Simulation summary

tetragonal rubidium tetrafluoroferrate(III) [P4/mmm, no. 123]; DFT-HSE06; decrease in HSE06 E_g on switching to the FM configuration 1.32 eV; FM-state bandgap (HSE06) 3.60 eV